Sc3Pb [Pm-3m] by PBEsol => compression modulus 65 GPa
cubic perovskite SrFeO3 [Pm-3m], -1.5% biaxial strain in the (110) plane by rVV10 => V/N 11.3 Å³/atom